Cs2La2ZnCdTe6 [Amm2] / r2SCAN meta-GGA / cell volume per atom 40.4 A^3/atom
In3Al2P5 [I-4m2], +2% (001) biaxial strain / PET-OMat-S (machine-learned potential) / cell volume per atom 24.4 A^3/atom